Computed values

Formula; Space group; System; Functional; Valence band maximum below the vacuum level [eV]
Pt3S2Se4; -; sheet; HSE06; 6.26
rhombohedral BeZn3S2Se2; R3m; (11-20) facet, 5.7 Å thick film; SG4; 5.85